First-principles data

Formula & Space group & Case & Functional & Result \\
\hline
Be₁₂Co & I4/mmm & (001) biaxial strain, ε = -1.5% & PET-OMat-S (machine-learned potential) & ΔE vs. the undeformed cell 3.893 meV per atom; average of the two in-plane principal stresses (tension taken as positive) -5.308 GPa \\
SnSiGe₂ & R3m & (101̄0) biaxial strain, ε = +2% & PET-OMAD-S (machine-learned potential) & ΔE vs. the undeformed cell 6.701 meV per atom; average of the two in-plane principal stresses (tension taken as positive) 2.150 GPa \\
HgZnSSe & R3m & ε_[0001] = +2%, uniaxial & Stillinger-Weber (force field) & ΔE vs. the undeformed cell 2.636 meV per atom; uniaxial tensile stress (negative in compression) 1.771 GPa \\
YSeH & P6̄m2 & ε_[112̄0] = +1.2%, uniaxial & DFT (PBEsol) & ΔE vs. the undeformed cell 0.995 meV per atom; uniaxial tensile stress (negative in compression) 1.930 GPa \\
HfZrTi₂O₈ & Pmm2 & ε_[001] = +3.6%, uniaxial & DFT (PBEsol) & ΔE vs. the undeformed cell 6.314 meV per atom; uniaxial tensile stress (negative in compression) 4.441 GPa \\
B8N7P & Pm & -0.8% uniaxial strain along [010] & DFT (PBEsol) & ΔE vs. the undeformed cell 1.048 meV per atom; uniaxial tensile stress (negative in compression) -5.974 GPa \\
SiGe & Pmna & (001)-plane biaxial strain: -3%, cell clamped out of plane & GFN1-xTB (tight binding) & ΔE vs. the undeformed cell 25.46 meV per atom; average of the two in-plane principal stresses (tension taken as positive) -6.349 GPa \\
WMoO6 & P21 & -3% biaxial strain in the (001) plane, other dimensions held & DFT (PBEsol) & ΔE vs. the undeformed cell 15.08 meV per atom; average of the two in-plane principal stresses (tension taken as positive) -6.099 GPa \\